Simulation summary

1. MgCdZnSe3 [P3m1], (11-20) surface, 10.4 Å film: HISS ionization potential (IP) 6.69 eV
2. Mo3 Se8 Ti1 [Pmm2], point defect P_{Se} (site 3 of 4), 1 in 16: DFT-HSE06 DOS near E_F (about ±0.4 eV) 0.273 states/eV per atom
3. Ag3 Pt1 Sr12 [R-3]: DFT-r2SCAN theoretical electronic band gap 0.00 eV
4. ScInCrO6 [Fmm2]: DFT-HSE06 (remark: doubtful: it includes the strain energy of another functional's geometry) mixing enthalpy with respect to I-42m In2CrO6 and I-42m Sc2CrO6 14.97 meV/atom
5. Ba1 Cu1 Zn2 [R-3m], neutral point defect C_{i}, 32-atom cell, from the pure elements: BEEF-vdW (remark: doubtful: it includes the strain energy of another functional's geometry) ΔE_f 2.04 eV
6. Hf1 O3 Pb1 [R3c], point defect Ag_{Pb}, 1 in 6: DFT-PBEsol substitution energy E_sub 3.31 eV
7. In1 La1 Mg2 Si1 [I4mm], (100)-oriented surface, 8.8 Å film: DFT-r2SCAN specific surface energy 1.06 J m-2
8. Ag1 Au1 Ni2 Sn4 [C2/m], neutral point defect Au_{Ni}, 32-atom cell, from the pure elements: optB88-vdW (remark: doubtful: it includes the strain energy of another functional's geometry) ΔE_f 0.58 eV
9. Cu2CdSnTe4 [I-42m], Zr substituting for Cd, 1 in 4: DFT-r2SCAN lattice parameter a 6.290 Å, c 12.39 Å, mean dopant–neighbour distance over the 4 closest atoms 2.763 Å, ΔV/V (per-atom volumes) 1.049 %
10. Al8 Mo1 W2 [C2/m], point defect Cd_{Al} (next to 7 Al and 5 W), 1 in 24: DFT-HSE06 substitution energy E_sub 2.19 eV
11. ε-Ni3N, point defect Mg_{Ni}, 1 in 18: BEEF-vdW DOS near E_F (about ±0.4 eV) 0.599 states/eV per atom
12. Al5 Co1 Ni4 [C2/m]: DFT-PBEsol minimum optical phonon frequency ω_min at the Γ point (imaginary modes negative) 133.9 1/cm
13. Pt2PdAl [Fmmm], Sn substituting for Al, 1 in 8: DFT-PBEsol DOS near E_F (about ±0.4 eV) 0.560 states/eV per atom
14. Hf1 Mn1 Pd6 [P4/mmm], neutral point defect Pd_{Mn}, 32-atom cell, from the pure elements: DFT-PBEsol ΔE_f 0.84 eV
15. NbMoSe4 [C2/m], sheet, 3 layers: DFT-r2SCAN theoretical electronic band gap 0.00 eV
16. Cr2 Mn1 V1 [I4/mmm], (100)-oriented surface, 8.0 Å film: PET-OMat-S (machine-learned potential) specific surface energy 3.01 J m-2
17. Au1 Ba4 Rh2 Zn1 [P-6m2], (11-20)-oriented surface, 4.5 Å film: DFT (LDA) vacuum work function 1.76 eV
18. Co1 La4 Pd1 [P2/m]: DFT (LDA) DOS near E_F (about ±0.4 eV) 1.097 states/eV per atom
19. anti-CdCl2-type Cs2O, neutral point defect Li_{i}, 36-atom cell: DFT-PBEsol largest displacement magnitude among host-lattice atoms 0.971 Å
20. Au3 O6 Tl1 [C2/m], nanosheet, 2 layers: rVV10 theoretical minimum vertical band gap 1.555 eV
21. C5 Hf3 Nb1 V1 [Imm2], (010)-oriented surface, 6.7 Å film: MGGAC theoretical electronic band gap 0.00 eV
22. Bi2 S1 Y3 [P-3m1]: SevenNet-0 (machine-learned potential) minimum optical phonon frequency ω_min at the Γ point (imaginary modes negative) 60.99 1/cm
23. Ag3 Ba1 Sn1 [I4mm], (100)-oriented surface, 7.4 Å film: DFT-r2SCAN specific surface energy 0.73 J m-2
24. Pt3Te2 [R32], (0001) surface, 10.6 Å film: SCAN+rVV10 DOS near E_F (about ±0.2 eV) 0.469 states/eV per atom
25. Mo1 S8 Sn1 V1 W1 [Cm]: HSE06+D3(BJ) DOS near E_F (about ±0.4 eV) 0.136 states/eV per atom, spin polarization ratio near the Fermi energy 37.65 %, maximum local spin moment 1.279 μB
26. Au3 Cu1 Ti1 Zr1 [Imm2]: PET-OMat-S (machine-learned potential) atomic volume 17.3 Å3/atom
27. Ba2 P1 Pd6 Sn1 [R-3m], neutral point defect V_{Ba}, 30-atom cell: DFT-r2SCAN average nearest-neighbor outward relaxation at the defect site -0.019 Å, largest displacement magnitude among host-lattice atoms 0.252 Å
28. CrMoAs2 [Pmc21], (110) surface, 11.6 Å film: PBEsol+DMFT maximum long-time d-shell magnetic moment in the paramagnetic phase 2.000 μB, largest instantaneous d-shell magnetic moment 2.698 μB
29. Hf1 Te2 [P63mc]: r2SCAN+D3(BJ) lattice parameter a 3.971 Å, c 13.73 Å
30. Au1 Nb2 V1 [P4/mmm], (110)-oriented surface, 11.4 Å film: DFT (LDA) vacuum work function 4.68 eV
31. Co1 Nb2 Ni3 [P63/mmc]: DFT-PBEsol net magnetic moment μ 0.11 μB per atom
32. Mg5In2Ga [I4/mmm], (100) surface, 4.5 Å film: DFT-HSE06 vacuum work function 3.79 eV